{"compound": "orthorhombic TiRu3Al5", "space_group": "Imm2", "method": "WC", "D(E) averaged from about 0.2 eV below to about 0.2 eV above EF [states/eV per atom]": 0.437}
{"compound": "beta-SnS", "space_group": "Cmcm", "system": "+2% biaxial strain in the (010) plane, other dimensions held", "method": "DFT-PBEsol", "remark": "doubtful", "me* [m_e]": 0.19, "expt.": "unstrained SnS (orthorhombic, Pnma): electron mass 0.45 m_e (density-of-states)"}
{"compound": "cubic Zr4Ag3Pt5Sn4", "space_group": "P-43m", "method": "DFT (LDA)", "remark": "doubtful: it includes the strain energy of another functional's geometry", "formation energy from the elements [eV/atom]": -0.56}
{"compound": "trigonal PbHf5C3Ge3", "space_group": "P3m1", "method": "DFT-r2SCAN", "mass density [g/cm³]": 9.293, "average nearest-neighbor distance [angstrom]": 2.347, "a [angstrom]": 3.440, "unit-cell parameter c [angstrom]": 23.60, "mean first-shell distance at the Hf site [angstrom]": 2.116}
{"compound": "tetragonal Ag5Li3", "space_group": "P4/mmm", "system": "+1% (110) biaxial strain", "method": "PET-MAD-S 1.6 (machine-learned potential)", "atomic volume [A^3/atom]": 17.9}
{"compound": "monoclinic As2Se5", "space_group": "C2/m", "method": "DFT (LDA)", "theoretical VBM–CBM gap [eV]": 0.00}
{"compound": "NiFe", "space_group": "Pm-3m", "method": "SevenNet-l3i5 (machine-learned potential)", "formation energy from the elements [eV/atom]": -0.05}
{"compound": "hexagonal Ta2WMoSe8", "space_group": "P-6m2", "system": "uniaxially strained by -0.8% along [11-20]", "method": "rev-vdW-DF2", "atomic volume [A^3/atom]": 21.2}
{"compound": "rhombohedral LaAlO3", "space_group": "R-3c", "system": "+2% biaxial strain in the (10-10) plane", "method": "DFT-HSE06", "theoretical min. direct gap [eV]": 5.338, "strain energy [meV per atom]": 8.369, "average in-plane stress (tensile positive) [GPa]": 7.077, "expt.": "unstrained LaAlO3 (perovskite, R-3c): band gap 5.6 eV"}
{"compound": "monoclinic LiLu2NbO6", "space_group": "P2_1/c", "method": "DFT-HSE06", "theoretical VBM–CBM gap [eV]": 5.16}
{"compound": "scheelite-type YVO4", "space_group": "I4_1/a", "system": "uniaxially strained by -4.5% along [001], zero transverse strain", "method": "DFT-PBEsol", "strain energy [meV per atom]": 18.60, "uniaxial tensile stress (negative in compression) [GPa]": -11.62}
{"compound": "WCo5", "space_group": "Cmmm", "system": "+2.4% biaxial strain in the (001) plane, other dimensions held", "method": "EAM (force field)", "remark": "doubtful: it relaxed to a cell whose proportions differ from the given one's by over 8%", "strain energy [meV per atom]": 16.67, "average in-plane stress (tensile positive) [GPa]": 8.767}
{"compound": "BaPtGe3", "space_group": "I4mm", "method": "LAK", "remark": "doubtful: it includes the strain energy of another functional's geometry", "formation energy from the elements [eV/atom]": -0.58}
{"compound": "Hf3Fe", "space_group": "Pm-3n", "method": "r²SCAN+rVV10", "remark": "not the ground state", "D(E) averaged from about 0.2 eV below to about 0.2 eV above EF [states/eV per atom]": 1.110, "spin polarization around the Fermi energy [%]": 3.27, "maximum local spin moment [Bohr magnetons]": 2.734}
{"compound": "monoclinic GdO2", "space_group": "C2/m", "method": "PBEsol+SOC", "theoretical VBM–CBM gap [eV]": 2.53}
{"compound": "tetragonal LuGaH4F2", "space_group": "I4/mmm", "method": "DFT-HSE06", "mass density [g/cm³]": 4.072, "average nearest-neighbor distance [angstrom]": 1.822, "a [angstrom]": 5.317, "unit-cell parameter c [angstrom]": 8.270, "mean distance d_avg of the 6 nearest atoms from the Ga site [angstrom]": 1.802}
{"compound": "Ga3AlN4", "space_group": "P3m1", "system": "+0.8% uniaxial strain along [0001]", "method": "GLLB-SC", "direction-averaged hole mass mh (harmonic mean) [m_e]": 0.711}
{"compound": "Li8AgAuBr6", "space_group": "Immm", "method": "PET-OMAD-S (machine-learned potential)", "lowest ω_opt(Γ) (< 0 if imaginary) [1/cm]": -51.72}
{"compound": "tetragonal La3Mg4Y", "space_group": "P4/mmm", "method": "SevenNet-l3i5 (machine-learned potential)", "Hill shear modulus [GPa]": 10.02, "VRH-averaged elastic modulus E [GPa]": 27.58, "C11 [GPa]": 40.79, "C12 [GPa]": 35.37, "C13 [GPa]": 34.83, "C33 [GPa]": 42.77}
{"compound": "tetragonal Hf3Mn2Ag", "space_group": "P4/mmm", "method": "DFT-HSE06", "theoretical VBM–CBM gap [eV]": 0.00}
{"compound": "monoclinic ZrTiTe4", "space_group": "P2/m", "system": "+2.4% (100) biaxial strain, out-of-plane dimension fixed", "method": "mBEEF", "remark": "doubtful: the average over energy may be far from the value at the Fermi level itself, and can even change the other way", "D(E) averaged from about 0.2 eV below to about 0.2 eV above EF [states/eV per atom]": 0.309}
{"compound": "monoclinic TaNb3Co4P4", "space_group": "Pm", "system": "under an applied pressure of 3 GPa", "method": "SevenNet-0 (machine-learned potential)", "atomic volume [A^3/atom]": 12.7}
{"compound": "rhombohedral SnCdSeTe", "space_group": "R3m", "method": "DFT (LDA)", "D(E) averaged from about 0.2 eV below to about 0.2 eV above EF [states/eV per atom]": 0.141}
{"compound": "rhombohedral Mg2GaAl3O8", "space_group": "R3m", "method": "DFT-PBEsol", "me* [m_e]": 0.34}
{"compound": "orthorhombic In3B2SbAs4", "space_group": "Imm2", "method": "MACE-MPA-0 (machine-learned potential)", "atomic volume [A^3/atom]": 23.6}
{"compound": "BaPbAs", "space_group": "P21/m", "system": "on the lattice of BaSbAs", "method": "TM", "remark": "doubtful", "D(E) averaged from about 0.2 eV below to about 0.2 eV above EF [states/eV per atom]": 0.622}
{"compound": "tetragonal Sr4In2C", "space_group": "I4_1/amd", "method": "SOGGA", "D(E) averaged from about 0.4 eV below to about 0.4 eV above EF [states/eV per atom]": 0.936}
{"compound": "triclinic CuAs2O6", "space_group": "P-1", "method": "SevenNet-l3i5 (machine-learned potential)", "incompressibility [GPa]": 23}
{"compound": "Zn4S3Te", "space_group": "R3m", "system": "at 2 GPa", "method": "PET-MAD-S 1.6 (machine-learned potential)", "atomic volume [A^3/atom]": 21.1}
{"compound": "Au2CdGeS4", "space_group": "I-42m", "method": "vdW-DF3-opt2", "atomic volume [A^3/atom]": 22.8}
{"compound": "orthorhombic CsRbAgBi", "space_group": "Ama2", "method": "DFT-r2SCAN", "formation energy from the elements [eV/atom]": -0.42}
{"compound": "cubic WSb2", "space_group": "Pa-3", "method": "LDA (VWN)", "D(E) averaged from about 0.4 eV below to about 0.4 eV above EF [states/eV per atom]": 1.455}